Crystal	Case	Method	Remark	Defect formation energy, q = -1 [eV]
interstitial fluorine in amorphous InGaZnO₄ quenched at 3 K/ps	fluoride site at q = -1, bond lengths F–Zn 1.96 and 2.02 Å, F–Ga 2.28 Å, E_F at the CBM, relative to ½F₂	DD-PBE0	a learned potential made the glass; not checked against measurements; one site in one model; includes a lasting rearrangement of the glass	-3.05